DFT results

Calculations on the Sn$_{In}$-v$_{As}$ complex in CuAu-I ordered In$_{0.5}$Ga$_{0.5}$As (No. 115) (In and Ga in alternate (001) planes (the real alloy is mostly random), charge 0, atom: Sn with 3 As at 2.66 to 2.73 Å and 1 In at 3.23 Å, part of the defect) with r2SCAN yield a ground-state Bader charge of Sn of 0.53 e.
With PBEsol ΔSCF on r2SCAN geometries, we obtain for O on P's site next to Sn on In's site in zinc-blende InP (F-43m) (charge 0, atom: Sn with 3 P at 2.61 Å and 1 O at 3.09 Å, part of the defect) (remark: such values missed their lab check, which had only other elements; one k-point can split like atoms by about 0.3 eV) a Sn 3d core-level binding energy shift relative to substitutional Sn on the In site in charge state +1 of -1.11 eV.
With optB86b-vdW on r2SCAN geometries, we obtain for vacancy-assisted tin migration in cubic RuSi (No. 221) (Sn on an Ru site next to an Ru vacancy, the lowest-energy complex having Sn shifted to Si's site, μ limits set by elemental references or spontaneous vacancies, other phases excluded) (remark: the same calculation in r2SCAN missed its lab check; may not be converged with the cell's size; an upper bound; diffusion in real samples may be far faster) a Q with thermal equilibrium vacancies (Ru-rich limit) of 3.95 eV and a Q with thermal equilibrium vacancies (Si-rich limit) of 3.35 eV.
With r2SCAN+rVV10//rev-vdW-DF2, we obtain for the elementary step Al(CH$_3$CH(CH$_2$)CH$_3$)2(CH$_2$CHCH$_2$)(ads) → Al(CH$_3$CH(CH$_2$)CH$_3$)(CH$_2$CHCH$_2$)(ads) + CH$_3$CH(CH$_2$)CH$_3$(ads) on the Al termination of Ni$_2$Al$_3$(10$\bar{1}$1) (remark: the same calculation in rev-vdW-DF2 missed its lab check; the barrier may be too low, as DFT didn't follow the whole path) a transition-state energy relative to the adsorbed reactant of 0.33 eV and an apparent activation barrier, referenced to the gas-phase reactant of -2.21 eV.
With ωB97M-V/SMD//B3LYP-D4, we obtain for the second transition state in the aqueous cleavage of the B-O bond of BF2-OSi(OH)3 (a cluster model of borosilicate glass) by HO2⁻ (keeping its O-O bond) (3 further explicit waters, etchant at 1 mol/L, associative path; at this point: H transfer) a Wiberg bond index of the B–O bond to the leaving group of 0.67, an IAO charge on the central B atom of 1.02 e and a net atomic charge of the leaving O from IAO population analysis of -0.82 e.
Calculations on cubic FeAl (No. 221) (under uniaxial tension along [100], all other stress components relaxed) with RPBE (remark: the same calculation in r2SCAN missed its lab check; in r2SCAN an instability sets in before the peak) yield a theoretical tensile strength, taken at the first true-stress peak of 16.1 GPa.
Calculations on Ti$_{B}$ in cubic BN (No. 216) (charge -1, spin 1, about Td symmetry, nucleus: N with 4 B at 1.53 to 1.57 Å, 4.0 Å from the atom with the most spin, mean of 12 alike) with HSE06 yield a l = 1 component of the spin population in the atom's PAW sphere of 0.001 electrons.
With r2SCAN, we obtain for Si at the Σ13 (431)[$\bar{1}$11] symmetric tilt grain boundary in bcc W (solute on the W site 2.4 Å away from the interface plane, boundary area of 1.02 nm² per solute atom) (remark: this method missed its lab check) an energy change on moving the solute from a substitutional site in bulk W to the segregation site of -0.59 eV.
With optB88-vdW//rev-vdW-DF2, we obtain for the reaction Cu(hfac)(cod)(g) + 11/2 O3(g) → Cu(s) + cod(g) + 5/4 CF4(g) + 15/4 CO2(g) + 11/2 O2(g) + HF(g) (cod: 1,5-cyclooctadiene, hfac: hexafluoroacetylacetonate) (remark: this method missed its lab check, putting depositions too far uphill) an electronic reaction energy ΔE$_r$ of -19.96 eV, a Gibbs reaction energy at 200 °C, all gases at 1 bar each of -24.21 eV, a Gibbs reaction energy at 300 °C, all gases at 1 bar each of -25.08 eV and a Gibbs reaction energy at 400 °C, all gases at 1 bar each of -25.93 eV.
With HSE06, we obtain for N on O's site next to Zn on In's site in bixbyite In2O3 (Ia-3) (in its lowest form at each charge) (remark: the supercell may bias an open shell's anisotropy; not checked against measurements) a (+4/+3) charge transition level above the VBM at -1.5% hydrostatic volume change of 0.771 eV, a (+4/+3) charge transition level above the VBM at +1.5% hydrostatic volume change of 0.947 eV, a (+4/+3) transition level above the valence band maximum under -2% biaxial (001) in-plane strain, for the lowest-energy orientation of 0.643 eV, a (+4/+3) transition level above the valence band maximum under +2% biaxial (001) in-plane strain, for the lowest-energy orientation of 0.917 eV, a defect level E(+4/+3) − E$_v$ in the most stable orientation, uniaxially stressed along [110] to -1% strain of 0.823 eV and a defect level E(+4/+3) − E$_v$ in the most stable orientation, uniaxially stressed along [110] to +1% strain of 0.872 eV.
Calculations on an excess K atom in non-crystalline HfSiO$_4$ (Fermi level in the centre of the gap) with PBEsol on r2SCAN geometries (remark: not checked against measurements; a learned potential made the glass) yield a most stable charge state of 1 e.
Calculations on SiF$_3$N(CH$_3$)$_2$ adsorbed on the Co/Si termination of CoSi$_2$(110) with detailed balance with unit sticking on rev-vdW-DF2 (remark: this method missed its lab check on binding energies) yield a log10 k$_{des}$ (s⁻¹) at 200 °C of 12.4, a log10 k$_{des}$ (s⁻¹) at 300 °C of 13.3 and a log10 k$_{des}$ (s⁻¹) at 400 °C of 13.9.